Calculated properties

| formula | space group | system | measured | functional | remark | result |
|---|---|---|---|---|---|---|
| Hf2Nb2TiC5 | R3m | W substituting for Ti, 1 in 4 | - | DFT (r2SCAN) | - | lattice constant a 3.191 angstrom; cell parameter along the c axis 39.07 angstrom; average nearest-neighbor distance at the 6-coordinate dopant site 2.203 angstrom; relative change in volume per atom -0.116 % |
| Cu2ZnSnS4 | I-4 | Ru substituting for Zn, 1 in 5 | - | hybrid DFT (HSE06) | - | theoretical largest eigenvalue gap in the neighborhood of the Fermi level 0.923 eV; theoretical electronic gap between occupied and empty levels 0.923 eV; total magnetic moment per cell 2 Bohr magnetons; maximum site-projected spin moment 1.292 Bohr magnetons |
| Ca2NiC2 | P-3m1 | - | - | PET-OMat-S (machine-learned potential) | - | enthalpy of formation -0.21 eV per atom |
| ordered Mg$_{0.5}$Hg$_{0.5}$Te | P$\bar{4}$m2 | - | - | DSH | - | theoretical largest eigenvalue gap in the neighborhood of the Fermi level 1.656 eV; theoretical electronic gap between occupied and empty levels 1.656 eV |
| (11$\bar{2}$0) LaIrAl$_{2}$ surface | R3m | t$_{film}$ = 10.9 Å | - | DFT (r2SCAN) | - | specific surface energy 1.30 J/m2 |
| scheelite hafnium germanate | - | - | - | hybrid DFT (HSE06) | - | theoretical largest eigenvalue gap in the neighborhood of the Fermi level 6.177 eV; theoretical electronic gap between occupied and empty levels 6.177 eV |
| ZrO2 | Pbcn | - | ZrO2 (monoclinic, P21/c): shear modulus 97 GPa (polycrystal, extrapolated to zero porosity); ZrO2 (phase not stated): Young's modulus 205 GPa (structural ceramic), Poisson's ratio 0.31 (engineering ceramic), longitudinal speed of sound 7020 m/s (ceramic, sample density 5.70 g/cm3), transverse speed of sound 3660 m/s (ceramic, sample density 5.70 g/cm3) | rigid-ion Morse (force field) | - | polycrystalline shear modulus in the Voigt-Reuss-Hill approximation 108.6 GPa; Young's modulus (Voigt–Reuss–Hill average) 284.2 GPa; VRH Poisson's ratio 0.308; longitudinal acoustic velocity (polycrystalline average) 8.517 km/s; shear sound speed (polycrystalline) 4.485 km/s; Debye temperature derived from elastic moduli 641.1 K |
| Ag3Cu4 | R3 | Li substituting for Cu (site 1 of 2), 25% Li | - | hybrid DFT (HSE06) | - | DOS within ~0.4 eV of E$_{F}$ 0.230 states/eV per atom |
| (001) LuVO$_{3}$ perovskite surface | - | t$_{film}$ = 5.1 Å | - | hybrid DFT (HSE06) | - | magnetic moment per atom 0.40 μ_B/atom |
| β-YPS | - | Cr replacing Si, x_Cr = 25% | - | PBEsol+SOC | - | total magnetic moment per cell 2 Bohr magnetons; maximum site-projected spin moment 1.732 Bohr magnetons; maximum magnitude of the site-projected orbital moment 0.047 Bohr magnetons |
| HgZn$_{2}$S$_{3}$ | - | film with its surfaces parallel to the (11$\bar{2}$0) planes, slab thickness of about 8 Å, surface indexed in the ordered cell | - | hybrid DFT (HSE06) | - | ionization potential 6.54 eV |
| Pt$_{5}$CuP | P4/mmm | - | - | DFT (r2SCAN) | - | lattice constant a 3.870 angstrom; cell parameter along the c axis 6.932 angstrom |
| Ti$_{5}$NbC$_{2}$N$_{4}$ | P3m1 | neutral Nb on the Ti site (site 4 of 5), 48-atom supercell, referenced to the pure elements | - | vdW-DF-cx | doubtful: it includes the strain energy of another functional's geometry | energy of formation 1.46 eV |
| Rb$_{2}$SnAs$_{2}$ | Ibam | - | - | DD-RSH-CAM | - | theoretical largest eigenvalue gap in the neighborhood of the Fermi level 1.846 eV; theoretical electronic gap between occupied and empty levels 1.846 eV |
| In$_{4}$GaBAs$_{6}$ | P1 | Al replacing B, 1 out of 4 | - | DFT (r2SCAN) | - | theoretical electronic gap between occupied and empty levels 0.149 eV |
| (10$\bar{1}$0) TiRhP surface | P$\bar{6}$2m | t$_{film}$ = 16.2 Å | - | vdW-DF-cx | doubtful: it includes the strain energy of another functional's geometry | specific surface energy 2.76 J/m2 |